Calculated properties

formula, case, functional, remark, harmonic frequency [cm⁻¹]
amorphous InGaZnO4 with 6.9 OH per nm², "band of the Zn-C stretch of CH2 bonded to C and Zn (mixed with the Ga-O stretch of O bonded to Ga, In and Zn; one mode per cell) at the reacting site after the step O-H* + ZnEt2 → O-ZnEt* + C2H6, 1.2 nm² cell", rev-vdW-DF2, "such values missed their lab check in r2SCAN+rVV10; one small patch, and a learned potential made the glass; the product may have lower forms", 521